Within HSE06, Ti on Hf's site in HfZrO4 (Pc) (net spin 1 μB at charge +1 and 0 μB at charge 0) (remark: the same atoms are lower as another defect; the host itself traps this carrier about as well) is found to have a donor level (0/1+) above Ev of 0.55 eV and a donor level (0/1+) below Ec of 5.07 eV.